DFT results

Nd6Fe2Ga in Immm by r2SCAN -> B0 42 GPa
FeAlRh2O6 in R3 by r2SCAN+U -> B0 240 GPa
TaSc2LiO6 in Pmn21 by r2SCAN -> B0 158 GPa
Al4PtPd in P4/mmm by r2SCAN -> B0 130 GPa